Simulation summary

Formula; Symmetry; Functional; Remark; ΔE_mix vs. Pbam Ca2PbO4 and Pbam Ca2SnO4 [meV/atom]
Ca4 O8 Pb1 Sn1; P2/m, monoclinic; LDA (VWN); doubtful: it includes the strain energy of another functional's geometry; 3.413